Q: What does r2SCAN give for MgCdZn3Se5 (space group Imm2)?
A: The formation energy is -0.94 eV per atom.